Calculated properties

Task: estimate the r2SCAN meta-GGA result for orthorhombic Pd3 Se1 (Cmcm).
Answer: computed VBM–CBM gap 0.00 eV